Calculated properties

Formula & Space group & Method & Remark & Result \\
\hline
InSc$_4$YN$_6$ & P3m1, no. 156 & PBEsol & - & E$_{form}$ -1.62 eV/atom \\
RuNbWTa & F$\bar{4}$3m, no. 216 & PBEsol & doubtful & avg. Fermi velocity v$_F$ 3.087 10⁵ m/s \\